Computed values

formula; case; method; remark; segregation energy from a substitutional site in bulk Si (negative if bound) (most stable site) [eV]
As substituting for Si at the Σ13 (510)[001] symmetric tilt grain boundary in diamond-cubic Si; charge number 0, interfacial solute concentration of one atom per 1.51 nm^2; r2SCAN; "not checked against measurements; a carrier is delocalized, so it depends on the cell's size"; -0.26